{"compound": "α-cristobalite SiO2(101) with 4.9 single silanols per nm²", "system": "band of the Si-O stretch of OH bonded to Si (the higher in wavenumber of 2 such; one mode per cell) at the reacting site after the step O-H* + HfCp(NMe2)3 → O-Hf(C5H5)(NMe2)2* + HNMe2, 1.6 nm² cell", "method": "rev-vdW-DF2", "remark": "the product may have lower forms", "average length of the stretching bonds [Å]": 1.623}
{"compound": "hafnon (HfSiO4)", "system": "F(O)–Ti(Hf), charge 0, spin 1/2, about Cs symmetry, nucleus: Ti with 7 O at 2.01 to 2.33 Å, part of the defect and with the most spin", "method": "r2SCAN on HSE06 geometries", "remark": "transition-metal guests' couplings missed their lab check; the orbital term is left out, and may be large; in a test radical the isotropic part was over 25% off the all-electron value", "⁴⁷Ti anisotropic hyperfine coupling b (A∥ = a + 2b) [MHz]": 15.8}
{"compound": "oxygen vacancy in amorphous indium–magnesium oxide (In:Mg atomic ratio 5:1)", "system": "mean for 7 oxygen sites, each surrounded by 4 In", "method": "HSE06 hybrid DFT", "remark": "a learned potential made the glass; not checked against measurements", "lowest single-hop vacancy migration barrier, charge +2 [eV]": 0.59}
{"compound": "surface decomposition of RhO(cod)* to Rh(cod)* + O* on Rh(100)", "system": "cod: 1,5-cyclooctadiene", "method": "rev-vdW-DF2", "remark": "the saddle has no imaginary mode on a rigid slab", "Rh-O bond length in the transition state (breaking bond) [Å]": 2.94, "net charge on the adsorbate at the saddle point (Bader partitioning) [e]": -0.51, "zero-point energy contribution to the forward activation barrier [eV]": -0.03}
{"compound": "Si(100)-(2×1), with one OH and one H on each dimer, and every OH on the same side of the row", "system": "band of the Si-O stretch of O bonded to Mo and Si (mixed with the Mo-O stretch of O bonded to Mo and Si; one mode per cell) at the reacting site after the step O-H* + MoO2Cl2 → O-MoO2Cl* + HCl, 1.2 nm² cell", "method": "r2SCAN+rVV10", "remark": "the product may have lower forms", "vibrational frequency in the harmonic approximation [cm-1]": 870, "harmonic frequency of the deuterated isotopologue (D replacing H) [cm-1]": 871}
{"compound": "non-crystalline In-Zn oxide of metal composition In:Zn = 1:2", "system": "Zn atom (bonded to 4 O; 3.58 Å from the defect) at an O vacancy holding one H (charge +1; as H on metal; the missing O was bonded to 2 In and 2 Zn; nearest metals Zn at 1.9 Å, In at 2.3 Å, Zn at 2.6 Å, In at 2.7 Å and Zn at 3.1 Å)", "method": "LAK on r2SCAN geometries", "remark": "such values missed their lab check; a learned potential made the glass", "C_Q(⁶⁷Zn) [MHz]": 25.8}
{"compound": "Ni at the Σ17 (530)[001] symmetric tilt grain boundary in bcc Mo", "system": "substituting for Mo, 1.15 solute atoms per nm²", "method": "LAK + Landauer transport", "remark": "the same calculation in r2SCAN missed its lab check on pure metals' clean boundaries; may not be converged", "solute contribution to the specific grain boundary resistance [fΩ m²]": -0.087, "area-normalized resistance [fΩ m²]": 0.849, "R̄ [%]": 49.5, "area-normalized Landauer conductance [×10¹⁵ S/m²]": 0.5828}
{"compound": "Si(001)–HfO2 interface", "system": "O atom (bonded to 1 B at 1.36 Å and 1 Si at 1.70 Å with an angle of 135°; bonded to the added B; 0.2 Å into the Si from the interface) at a Si dangling bond (backed by two Si and one O) with B in place of the Si (charge 0; 0.9 Å into the Si from the interface) in a stack", "method": "PBEsol ΔSCF on HSE06 geometries", "remark": "atoms' shifts narrowly missed their lab check; one small model of the interface; includes this model's interface dipole", "O 1s CLS vs. mean BE inside defect-free a-HfO2 [eV]": 1.24, "initial-state contribution to the O 1s core-level shift relative to the mean line position inside defect-free amorphous HfO2 [eV]": 1.26, "total minus initial-state O 1s BE shift, both measured from the mean line inside the amorphous HfO2 with the defect absent [eV]": -0.02}
{"compound": "the reaction Ru(CH2CHCHCH2)(PhEt)* → Ru(cyclo[C(CH2CH2)CHCHCHCHCH])(CH2CHCHCH2)* + H* on Ru(10-15) precovered with 5.9 O per nm²", "system": "1.69 nm² cell, PhEt: ethylbenzene", "method": "optB88-vdW//rev-vdW-DF2", "remark": "the same calculation in rev-vdW-DF2 missed its lab check on clean surfaces' barriers; the layer rearranges into a higher form than its reference, and a lower one may exist; the search may have missed a lower arrangement of the layer", "forward activation barrier from the adsorbed reactant [eV]": 0.64, "transition-state energy referenced to the vapor-phase reactant [eV]": -2.34}
{"compound": "diamond-cubic Ge", "space_group": "Fd-3m", "system": "Al on Ge's site next to C on Ge's site, at the measured lattice, charge -1, C3v symmetry, local vibrational mode: the 2nd highest of 4, 2-fold degenerate", "method": "r2SCAN meta-GGA", "vibrational frequency in the harmonic approximation [cm-1]": 511, "harmonic wavenumber for a supercell of 64 lattice sites with single-k-point sampling [cm-1]": 522, "harmonic frequency with ¹³C substituted for ¹²C at the defect C atom [cm-1]": 492}
{"compound": "GaAs", "system": "Sn(Ga)–Vac(Ga), charge 0, spin 1, about Cs symmetry, nucleus: As with 4 Ga at 2.45 to 2.47 Å, 7.87 Å from the atom with the most spin, mean of 2 alike", "method": "DD-PBE0 on HSE06 geometries", "remark": "probably depends on the cell's size; the isotropic part lacks core polarization", "isotropic hyperfine coupling to arsenic-75 [MHz]": 3.23, "⁷⁵As anisotropic hyperfine constant b (A∥ = a + 2b) [MHz]": 8.08}
{"compound": "c-In2O3", "system": "N(O)–Zn(In), charge +3, spin 1/2, on the In site with 6 O at a mean 2.19 Å, about C1 symmetry, nucleus: O with 1 N at 1.33 Å and 2 In at 2.29 to 2.31 Å, 1.33 Å from the atom with the most spin, mean of 2 alike", "method": "HSE06 hybrid DFT", "oxygen-17 hyperfine interaction tensor eigenvalue closest to zero [MHz]": 10.1, "¹⁷O HFC principal value A_ii (second largest in magnitude) [MHz]": 12.6, "oxygen-17 hyperfine interaction tensor eigenvalue farthest from zero [MHz]": -73.7, "core correction A_1c to the ¹⁷O Fermi-contact hyperfine coupling [MHz]": 21.6}
{"compound": "O vacancy close to the GaN(0001)/Al2SiO5 interface", "system": "2.4 Å into the amorphous Al2SiO5 from interface 1, the Ga face, (0001), of GaN against Al2SiO5, total charge +1, reaction: among the atoms of Si-H-Si, a step that breaks O-Al, O-Si, O-Al and Si-H and forms O-H, Al-O and Si-Si", "method": "HISS + transition-state theory with a kT/h prefactor", "remark": "one path at one site in one model; a more direct path may be much lower; the products have a lower arrangement; not checked against measurements", "log10 of the ZPE-corrected reverse rate constant in s⁻¹ at 125 °C": -11.6, "log10 of the ZPE-corrected reverse rate constant in s⁻¹ at 400 °C": -1.3}
{"compound": "Ga on Hf's site near the interface of amorphous HfO2 on amorphous In3GaZn2O8", "system": "5.8 Å into the amorphous HfO2 from interface 1, at a site bonded to 6 O", "method": "HSE06 hybrid DFT", "remark": "one site in one model; this method missed its lab check", "Fermi-contact term A_iso for O-17, atom of highest spin density, q = 0 [MHz]": -32.4}
{"compound": "monoclinic ZrO2", "space_group": "P21/c", "system": "interstitial C, net spin 0 μB at charge 0 and 1 μB at charge -1, in a metastable form at charge 0", "method": "HSE06 + one-dimensional multiphonon theory", "remark": "one charge is never the lowest (negative U); from an extrapolated curve; such values missed their lab check badly, and real capture can be far faster", "electron trapping cross-section at 300 K, direct multiphonon mechanism, trap charge 0 before capture [cm²]": 1.2e-14, "electron trapping cross-section at 150 K, direct multiphonon mechanism, trap charge 0 before capture [cm²]": 1.7e-14, "electron trapping cross-section at 450 K, direct multiphonon mechanism, trap charge 0 before capture [cm²]": 8.7e-15, "direct multiphonon electron capture coefficient at 300 K for the defect in charge state 0 [cm³/s]": 7.7e-08, "E_a of the electron capture cross section around 300 K, defect initially in charge state 0 [eV]": -0.02}
{"compound": "substrate-free ZrO2 film 6 cation layers thick, cut parallel to the (-111) plane of the monoclinic P21/c crystal", "system": "neodymium doping in the innermost layers, 2 Nd in place of Zr plus 1 O vacancy per 44 Å², bare surfaces", "method": "one-shot HSE06 on r2SCAN+rVV10 orbitals and geometries", "remark": "not checked against measurements", "Nd doping energy relative to hexagonal Nd2O3 as reactant and monoclinic ZrO2 as product [eV per Nd]": 0.682}
{"compound": "beta-Ga2O3", "space_group": "C2/m", "system": "Si on Ga's site next to Zn on Ga's site, charge 0, on the Ga site with 4 O at 1.84 to 1.87 Å, atom: Si with 4 O at 1.62 to 1.67 Å, part of the defect", "method": "r2SCAN ΔSCF", "remark": "such values missed their lab check; the frozen core may make Si's shifts 10 to 20% too large", "Si 2p core-level shift with respect to Si_Ga in the +1 charge state [eV]": -0.52, "initial-state contribution to the Si 2p core-level shift relative to substitutional Si on the Ga site in charge state +1 [eV]": -0.52, "final-state component of the Si 2p CLS (vs. Si_Ga with q = +1) [eV]": 0.00}
{"compound": "unsupported 8-cation-layer HfO2 (110) slab cleaved from the tetragonal P42/nmc phase", "system": "2 adsorbed H2O per face per 26 Å² surface unit cell, indices based on a 3.6 × 3.6 × 5.2 Å unit cell", "method": "r2SCAN on r2SCAN+rVV10 geometries", "remark": "the same calculation in r2SCAN+rVV10 missed its lab check; the bare film is only metastable; it may have no barrier to the lower form; only metastable", "adsorption energy per H2O relative to the bare film (negative if favorable) [eV]": -1.731}
{"compound": "gas-phase ligand exchange between SiF4 and GeH4 to form SiHF3 and GeH3F", "method": "ωB97X-D3(BJ)", "change in entropy from reactants to products at 298 K and 1 bar [J/(mol K)]": 29.0, "zero-point energy correction to the reaction enthalpy [kJ/mol]": 2.9}
{"compound": "InAlP2 (P-4m2) with Be on 6.25% of the In sites (6.8×10²⁰ cm⁻³)", "system": "ordered alloy, periodic array of neutral dopants, at the undoped r2SCAN lattice, no spin-orbit coupling", "method": "r2SCAN meta-GGA", "remark": "not checked against measurements", "hole Fermi energy (E_v − E_F) with the acceptors replaced by host atoms and their holes compensated by jellium [eV]": 0.211}
{"compound": "ZnGaInO4", "space_group": "P2/m", "system": "W(In)–Vac(Zn), cation-ordered model, 6-fold O-coordinated In site, mean neighbour distance 2.19 Å, spin moment 1 μB at charge +2 and 0 μB at charge +1", "method": "r2SCAN meta-GGA", "remark": "one charge would lose its carrier to a band; such values missed their lab check", "effective mode energy in charge state +2, one-dimensional +2/+1 configuration coordinate [meV]": 28, "Franck–Condon energy E_FC in final charge state +1, from the ground-state geometry of initial charge state +2 [eV]": 0.43, "HR factor, q = +1, starting at the q = +2 geometry": 8.9, "effective mode energy in charge state +1, one-dimensional +2/+1 configuration coordinate [meV]": 33, "PL band width W(0 K) for electron capture by the +2 state [eV]": 0.37}
{"compound": "a shorted capacitor of wurtzite Al0.67Sc0.33N (0001) between Rh-ended RhAl(001) electrodes", "system": "8 cation planes thick, ordered alloy with zigzag chains of the rarer cation, CsCl-type RhAl strained to fit the film, abrupt single-domain model, polarized from bottom to top, with one N moved from the film's outermost layer into the electrode at the top interface, one per 83 Å², neutral cell", "method": "r2SCAN+rVV10", "remark": "not checked against measurements; the electrode is strained by up to 5.3%", "net energy of relocating that N atom into the electrode [eV]": 4.51, "excess Bader electron count due to the defect, summed over the bottom electrode's own atoms": -0.15, "defect-induced Bader electron gain of the top electrode's own atoms": -0.57, "q_Bader of the moved N [e]": -2.06, "insertion depth of the moved N relative to the first metal plane of the electrode [Å]": 1.30}
{"compound": "amorphous In-Ga-Zn oxide (In:Ga:Zn = 2:1:3)", "system": "hydroxyl's O at interstitial H (charge +1)", "method": "HSE06 ΔSCF on r2SCAN geometries", "remark": "a learned potential made the glass; without the cell's charged background, about 0.2 eV higher per unit of positive charge; some sites include a lasting rearrangement of the glass", "site-averaged O 1s CLS (29 sites, site BE minus mean O BE in the defect-free film) [eV]": 1.42, "XPS binding-energy shift of O 1s from the oxygen average in the defect-free film (lowest value among 29 sites) [eV]": 0.51, "O 1s BE shift vs. the defect-free film's O mean (highest of 29 sites) [eV]": 2.27, "site-averaged oxygen 1s core-electron binding energy shift (ΔCEBE) for the 8 sites bonded to 2 indium and 1 zinc atoms, relative to the oxygen mean in the defect-free film [eV]": 1.27, "mean O 1s core-level binding-energy shift over the 3 sites bonded to 3 In (relative to the O mean in the defect-free film) [eV]": 1.62, "site-averaged O 1s CLS in 1 In + 1 Ga + 1 Zn coordination (5 sites, site BE minus mean O BE in the defect-free film) [eV]": 1.69}
{"compound": "the reactant complex of the gas-phase protolysis W(OH)3F3 + H2O → W(OH)4F2 + HF", "system": "singlet", "method": "ωB97X-D3(BJ)", "W–F distance (bond broken in the reaction) [Å]": 1.88, "Mayer bond order of the reaction's scissile W–F bond": 0.99, "H–O distance (bond broken in the reaction) [Å]": 0.98, "Mayer bond order of the reaction's scissile H–O bond": 0.96, "W-O internuclear distance for the bond formed in going from reactants to products [Å]": 3.74, "Mayer bond order (MBO) of the W–O bond created during the reaction": 0.03}
{"compound": "gaseous RuH(OC6H5)(C2H5)Cp(CO)", "method": "ωB97X-D3(BJ)", "remark": "a species has a lower, rearranged form", "net dipole moment [D]": 5.20}
{"compound": "4H-SiC(0001), with one OH on each top Si atom", "system": "ordered monolayer of the silanetriol C12H25F3O3Si (O-H* + R-Si(OH)3 → O-Si(OH)2R* + H2O, R = 12,12,12-trifluorododecyl)", "method": "rev-vdW-DF2", "remark": "not checked against measurements; on the hexagonally stacked one of this polytype's two terraces; the silanes aren't cross-linked; a small difference, which magnifies errors", "ΔE per added molecule (3.49 → 4.07 molecules/nm², ΔE < 0 favorable) [eV]": -0.9, "ΔE per added molecule (4.07 → 4.88 molecules/nm², ΔE < 0 favorable) [eV]": 2.7}
{"compound": "2H-WSe2:Cl (P63/mmc, [Cl] = 6.7×10²⁰ cm⁻³, 2.08% of Se sites)", "system": "non-SOC calculation, bulk layered phase, ordered array of charge-neutral dopants, undoped lattice constants from r2SCAN+rVV10", "method": "TASK on r2SCAN+rVV10 geometries", "remark": "the same calculation in HSE06 missed its lab check", "calculated change in E_g on adding as many electrons to the undoped host in jellium [eV]": -0.006}
{"compound": "MgO", "system": "Na(Mg)–Vac(Mg), charge -1, spin 1, about C2v symmetry, nucleus: O with 4 Mg at 2.02 to 2.17 Å and 1 Na at 2.25 Å, with the most spin, mean of 2 alike", "method": "HSE06 hybrid DFT", "p-orbital spin population in the atom's PAW sphere [electrons]": 0.637}
{"compound": "bare diamond(100) with an (2×1) reconstruction of symmetric dimers", "system": "C atom (bonded to H and 2 C, and to C of the surface; one of 3 alike) of intact adsorbed pyridine, 0.99 nm⁻² coverage", "method": "r2SCAN+rVV10", "C–H bond length [Å]": 1.09, "minimum bond distance r_min(C–C) [Å]": 1.50, "longest C–C bond [Å]": 1.57, "bond length from adsorbate C to surface C [Å]": 1.55, "Δz above the uppermost heavy atom of the adsorbate-free surface [Å]": 1.5}
{"compound": "2H-MoSe2 (P63/mmc) with Ti on 4.17% of the Mo sites (6.7×10²⁰ cm⁻³)", "system": "bulk layered crystal, periodic array of neutral dopants, at the undoped r2SCAN+rVV10 lattice", "method": "r2SCAN on r2SCAN+rVV10 geometries", "remark": "not checked against measurements", "Δ(E_V − E_F) due to SOC for the undoped host with rigid bands at the same hole concentration p [eV]": -0.019}
{"compound": "non-crystalline In-Zn oxide of metal composition In:Zn = 1:5", "system": "Zn atom (bonded to 4 O at 1.93 to 2.09 Å), pristine structure from quench run 6", "method": "HSE06 on r2SCAN geometries", "remark": "such values missed their lab check; a learned potential made the glass", "C_Q(⁶⁷Zn) [MHz]": -17.6}
{"compound": "SiH3SiH2 on Si-terminated NbSi2(10-12) with 13.7 preadsorbed Si atoms per nm²", "system": "1.53 nm² of surface per periodic cell", "method": "RPBE//rev-vdW-DF2", "remark": "the same calculation in rev-vdW-DF2 missed its lab check on clean surfaces; an adsorbed state may be short-lived; the layer has a lower arrangement that the search missed; the clean surface was searched harder than the layer", "change in adsorption energy relative to the clean surface (positive = weaker binding) [eV]": 0.29}